monoclinic RbCaCoBr5 in C2/c, monoclinic was studied in r2SCAN+U+rVV10, where its mh at 5° to the (100) plane normal equals 5.5 m0, its mh* (∥ b) equals 13 m0 and its hole mass 5° off the c-axis equals 13 m0.
B19 WIr was studied in r2SCAN, where its CIE 1976 lightness equals 76, its a* equals -2, its b* coordinate in CIELAB colour space equals -4 and its chroma (C*ab) equals 4.
hexagonal Cs2NaSb in P63/mmc, hexagonal was studied in r2SCAN+rVV10, where its mean atomic volume equals 44.4 Å^3/atom.
Within r2SCAN, tetragonal La2TiRh4Si3 in P-4m2, tetragonal (remark: metallic, and in good metals electrons carry most of the heat) is found to have a Pugh's ratio B/G of 2.74, a vl of 5.34 km/s, a transverse wave speed cT of 2.65 km/s, a Debye-averaged speed of sound of 2.97 km/s, a TD of 338 K and a lower limit of lattice thermal conductivity of 0.86 W/m-K.
orthorhombic CaZnSiO4 in Cmcm, orthorhombic was studied in r2SCAN + SOC, where its valence-band spin splitting equals 0.00 meV, its coefficient α of the SOC-induced valence-band spin splitting equals 0.00 eV Å, its magnitude of the conduction-band spin splitting equals 0.00 meV and its spin-splitting strength α in the conduction band equals 0.00 eV Å.
Within r2SCAN+U+rVV10, monoclinic KCaMnCl6 in C2/c, monoclinic is found to have a Vzz at the K nucleus of -1.31 ×10²¹ V/m², a K quadrupolar asymmetry parameter ηQ of 0.26, a K quadrupolar coupling constant CQ (absolute value) of 1.90 MHz, a max. NQR freq. (K) of 0.963 MHz, a Vzz at the Ca nucleus of 1.93 ×10²¹ V/m² and a Ca quadrupolar asymmetry parameter ηQ of 0.33.
Within r2SCAN, monoclinic ZrTi4Mn in C2/m, monoclinic is found to have a mean atomic volume of 16.8 Å^3/atom.
Within r2SCAN, tetragonal ScPd5Al2 in I4/mmm, tetragonal is found to have a volume-normalized absorption cross section of a small nanosphere in water (400–700 nm) of 12 μm²/μm³ and a volume-normalized absorption cross section of a small nanosphere in water (700–1350 nm) of 5.5 μm²/μm³.